Calculated properties

Ti4NbC3N2 [R-3m] (spin-orbit: if heavy) was studied in isotropic Eliashberg theory in r²SCAN, where its superconducting temperature by isotropic Eliashberg theory in r2SCAN, with any correction for spin-orbit coupling equals 1.7 K.
Within HSE06, Cd3Si6As8 [P4332] is found to have a calculated least direct gap of 1.88 eV.
Within r²SCAN, with independent particles, AuGe2 [Pbca] (gap: HSE06, wavelength: 365, period: 100, width: 30, height: 150) is found to have a film's refractive index n at 365 nm of 1.97 and a film's extinction coefficient k at 365 nm of 3.87.
Tl3InTe4 (thallium indium telluride) [I-42m] (temperature: 600, bands: hse06, carriers: electrons, doping: 19) was studied in AMSET without the carriers' screening of phonons (r²SCAN's bands fitted to HSE06's, with spin-orbit coupling), where its mobility of electrons at 600 K by AMSET equals 89 cm²/(V s), its mobility of electrons at 600 K by AMSET along the second-best axis equals 70 cm²/(V s), its share of polar phonons in the pure crystal's scattering of electrons at 600 K equals 97 %, its rate at which polar phonons scatter electrons in the pure crystal at 600 K equals 100.1 per ps, its mobility with 10¹⁹ electrons per cm³ at 600 K by AMSET equals 82 cm²/(V s) and its conductivity with 10¹⁹ electrons per cm³ at 600 K by AMSET equals 134 S/cm.
Within r2SCAN, Sc9Ti4N14 (scandium titanium nitride) [P-1] is found to have a bulk modulus of 209 GPa.
Zn7InCrSn3ON11 [Pm] was studied in r2SCAN, where its calculated band gap equals 1.08 eV.
Hf3ZrNb2Al2 intermetallic [Pm] was studied in r2SCAN, where its calculated band gap equals 0.00 eV.
Within r2SCAN, IrPS [Pmn21] (temperature: 300) is found to have a lattice thermal conductivity along c at 300 K by the Boltzmann equation in r2SCAN of 45.35 W/(m K).
Ba3AlN3 [P21/c] (temperature: 300) was studied in r2SCAN, where its lattice thermal conductivity along c at 300 K by the Boltzmann equation in r2SCAN equals 1.93 W/(m K).
Re3CoO [P-3m1] was studied in r2SCAN, where its formation energy equals -0.38 eV per atom.
Within r²SCAN, for the best-conducting or the mean polarisation, Mn2Cu4Ga9 [P-3m1] is found to have an energy of the lowest plasmon for the best-conducting or the mean polarisation of 14.53 eV.
Within r2SCAN, CoNiPt intermetallic [Cmcm] is found to have a formation energy of -0.08 eV per atom.
Within r2SCAN, a (1 3 1)-oriented surface of MgHf2N3 (magnesium hafnium nitride) [C2/m] is found to have a work function of 2.04 eV.
zirconium diiodide [P63/mmc] (temperature: 300) was studied in Boltzmann equation in r²SCAN+rVV10 (remark: relaxed again to a volume 9% larger than its try's), where its mean lattice thermal conductivity at 300 K by the Boltzmann equation in r2SCAN equals 9.74 W/(m K), its lattice thermal conductivity in its worst direction at 300 K by the Boltzmann equation in r2SCAN equals 1.42 W/(m K), its ratio of the best direction's lattice thermal conductivity to the worst's at 300 K by the Boltzmann equation in r2SCAN equals 9.78, its mean width of the phonons, as a share of their frequency, at 300 K by the Boltzmann equation in r2SCAN equals 0.63 % and its share of the lattice thermal conductivity that is tunnelling between modes at 300 K by the Boltzmann equation in r2SCAN equals 0.20 %.
Within r2SCAN, Ca9Pd intermetallic [R-3] is found to have a least plasma energy over polarisations of 3.20 eV, a ratio of the second-greatest to the greatest of the three principal plasma energies of 0.97, a share of sunlight that a flat surface absorbs of 24 %, a transmittance of daylight through a film 10 nm thick of 65 %, a plasmonic quality −ε1/ε2 at 633 nm of 2.29 and a reflectance at 633 nm of 79 %.
Ru2HfSi [Fm-3m] (temperature: 300) was studied in r²SCAN+rVV10, where its lattice thermal conductivity along c at 300 K by the Boltzmann equation in r2SCAN equals 16.99 W/(m K).
Within r2SCAN, Cs2Rb3KTa2O8 [R3] is found to have a static dielectric constant of 6.9.
Be6PdPtTe8 (beryllium palladium platinum telluride) [Pmm2] was studied in r²SCAN+rVV10, where its formation energy equals -0.40 eV per atom.
Within r²SCAN+rVV10, Y2CTe [R-3m] is found to have a bulk modulus of 93 GPa.
Within PBEsol, Mg5TaN4 (magnesium tantalum nitride) [P2/c] is found to have a volume of 12.7 Å³ per atom.
copper iron selenide [P-42m] was studied in r2SCAN, where its magnetic moment equals 0.00 μB per atom.
Within Eliashberg theory (on r²SCAN's linear response, with PBEsol's spin-orbit correction), TaNb2Te (tantalum niobium telluride) [P4/nmm] (spin-orbit: if heavy) is found to have a coherence length without defects in r2SCAN, with any correction for spin-orbit coupling of 33 nm, a spread of the superconducting gap over the Fermi surface in r2SCAN, with any correction for spin-orbit coupling of 85 % and a product of λ and the phonons' mean square energy in r2SCAN, with any correction for spin-orbit coupling of 214 meV².
Within r2SCAN, zinc-blende cadmium(II) sulfide is found to have a shear modulus of 17 GPa and a Young's modulus of 47 GPa. Measurements on CdS (P63mc) find a shear modulus of 15 GPa and a Young's modulus of 41 GPa (polycrystal, 298 K).
Sc2WO6 [P321] was studied in r²SCANh, where its calculated least direct gap equals 4.49 eV, its calculated band gap with spin-orbit coupling equals 4.31 eV, its density equals 5.87 g/cm³ and its energy above competing phases equals -9 meV/atom.
Within r²SCAN+rVV10, BiTeI [R-3m] is found to have a density of 6.61 g/cm³, an energy above competing phases of -26 meV/atom and a cohesive energy of 2.57 eV/atom. Experimentally, BiTeI (P3m1) has a density of 6.91 g/cm³.
Within r2SCAN, BaBe2P2 (barium beryllium phosphide) [I4/mmm] is found to have a density of 3.98 g/cm³ and a cohesive energy of 4.14 eV/atom.
Zn2AuInTe4 (zinc gold indium telluride) [I-42m] was studied in r²SCAN+rVV10, where its volume equals 30.4 Å³ per atom.
LiGe [P4/mmm] was studied in the RPA on two polymorphs (on r²SCAN's orbitals), where its energy above the other structure by the RPA equals 57 meV per atom.
Within r²SCAN+rVV10, a (2 1 1)-oriented surface of niobium oxynitride [Pbca] is found to have a surface energy of 1.56 J/m².
lanthanum oxyorthosilicate [P21/c] was studied in HSE06, where its calculated least direct gap equals 6.30 eV.
Be3Sn2P4Se [Cmc21] was studied in r2SCAN, where its volume equals 19.5 Å³ per atom.
Within r2SCAN, La5Ir3 intermetallic [P4/ncc] is found to have a Fermi velocity of 1.92 10⁵ m/s.